According to PET-MAD-S 1.6+D3(BJ) (machine-learned potential), AgHg2InS4 (space group Cm, monoclinic) has an average volume per atom of 25.0 A^3/atom.